According to r2SCAN meta-GGA, Ac3Cu2Ge4 (C2/m) has a mass density of 8.31 g/cm^3, an energy above the lowest-energy combination of other phases of -23 meV atom⁻¹, a cohesion energy of 4.51 eV/atom and a Fermi-level density of states of 0.42 per eV per atom. At the r2SCAN+rVV10 level, ilmenite-type SnMgO₃ shows a mass density of 5.67 g/cm^3, an energy above the lowest-energy combination of other phases of 5 meV atom⁻¹ and a cohesion energy of 5.14 eV/atom.